First-principles data

r2SCAN gives orthorhombic AgAu [Pmmn, orthorhombic] a principal component of the electric field gradient at the gold site of 4.86 ×10²¹ V/m², a ηQ(Au) of 0.65, a size of the Au NMR quadrupolar coupling CQ of 64.2 MHz and a highest-frequency Au NQR line of 34.3 MHz.
r2SCAN predicts that the 197Au Mössbauer spectrum of monoclinic SrAuIn₂ [P2₁/m, monoclinic] has an electric quadrupole splitting at the gold nucleus of 1.49 mm/s, a principal component of the electric field gradient at the gold site of 13.5 ×10²¹ V/m² and a ηQ(Au) of 0.50.
r2SCAN predicts that triclinic CrAs₂F [P-1, triclinic] has an E_f of -0.99 eV atom⁻¹.
r2SCAN predicts that triclinic BaAlSi₅O₂N₇ [P1, triclinic] has an rms displacement of N along the a axis at 298 K of 0.064 Å, a root-mean-square displacement of nitrogen atoms along b at 298 K of 0.075 Å and an rms thermal displacement of N atoms parallel to c at 298 K of 0.075 Å.
r2SCAN gives the 193Ir Mössbauer spectrum of rhombohedral SrIr₂CuGa₄ [R-3m, rhombohedral] an electric quadrupole splitting at the iridium nucleus of 0.97 mm/s, a principal component of the electric field gradient at the iridium site of 6.27 ×10²¹ V/m² and a ηQ(Ir) of 0.00.
r²SCAN with HSE06 band edges predicts that Al_Si in rhombohedral alite (Ca₃SiO₅) (Wyckoff 3a (0, 0, 0.66), at the chemical potential limit that most favors the defect) (remark: further charges may be stable; The perfect crystal gains by a distortion that a defect or a carrier set off in another calculation, so it is probably unstable at 0 K, and these numbers are for the undistorted form) has an E_form at the VBM (q = 0) of 0.54 eV.
r²SCAN with HSE06 band edges gives Nb_W in double perovskite Ca₂MgWO₆ (under the most favorable growth conditions for the defect) an energy of defect formation with the Fermi level at the gap centre of 0.43 eV.
r²SCAN with spin–orbit coupling gives VNi14In [P4/mmm] a magnetocrystalline anisotropy coefficient of 0.64 MJ/m³, an E_MCA of 0.055 meV per magnetic atom, a μ₀H_K of 3.7 T, a hardness parameter κ of 2.08 and a theoretical (BH)_max of 37 kJ/m³.
r2SCAN predicts that tetragonal La₂Ni₄AuAs₃ [P-4m2, tetragonal] has a ηQ(La) of 0.32, a principal component of the electric field gradient at the gold site of 12.6 ×10²¹ V/m² and a ηQ(Au) of 0.00.
r2SCAN gives AgInS2 [R-3m] an electron polaron effective mass of 0.47 mₑ and a h⁺ polaron eff. mass of 0.67 mₑ.
r²SCAN with HSE06 band edges predicts that Fe_In in tetragonal In₂S₃ (Wyckoff site 16h, x = 0, y = 0.02, z = 0.67) has a (-/0) level relative to the valence band maximum of 1.54 eV and a (-/0) level's depth below the conduction band minimum of 0.32 eV.
r2SCAN gives Nb4Au [Fmmm] a principal component of the electric field gradient at the gold site of -16.3 ×10²¹ V/m², a ηQ(Au) of 0.84, a size of the Au NMR quadrupolar coupling CQ of 215 MHz and a highest-frequency Au NQR line of 120 MHz.
r²SCAN with HSE06 band edges predicts that V_W in monoclinic RbLaW₂O₈ [C2/m, monoclinic] (Wyckoff 4i, at 0.3 0 0.07 in direct coordinates) has a number of unpaired electrons (q = -4) of 0.00.
HSE06 with spin–orbit coupling predicts that monoclinic TeSe₅ [C2, monoclinic] has an intrinsic thermopower along the most conductive direction at 600 K of -78 uV/K, a thermopower S at 600 K (undoped, direction of second-highest electrical conductivity) of -192 uV/K, a thermopower S at 900 K (undoped, direction of second-highest electrical conductivity) of -17 uV/K, a thermoelectric power of the undoped crystal along its least conducting principal axis at 600 K of -194 uV/K and a thermoelectric power of the undoped crystal along its least conducting principal axis at 900 K of -38 uV/K.
r2SCAN gives tetragonal VIrAl₂ [P4/mmm, tetragonal] a size of the Ir NMR quadrupolar coupling CQ of 62.7 MHz and a highest-frequency Ir NQR line of 31.4 MHz.
r2SCAN predicts that orthorhombic Ba₃MgAg [Cmcm, orthorhombic] has a magnetic moment per atom of 0.00 μ_B/atom.